DFT results

Calculations on the W(Hf)–C(O) complex in baddeleyite-type HfO2 (charge -2, spin 1, on the O site with 4 Hf at a mean 2.20 Å, about C1 symmetry, nucleus: Hf with 6 O at 2.08 to 2.27 Å and 1 C at 2.16 Å, 3.26 Å from the atom with the most spin) with HSE06 (remark: hardly checked against measurements for such a metal; the isotropic part lacks core polarization) yield a ¹⁷⁷Hf Fermi contact hyperfine interaction of 22.2 MHz and a ¹⁷⁷Hf dipolar HFC A_dip (A∥ = A_iso + 2A_dip) of -0.57 MHz.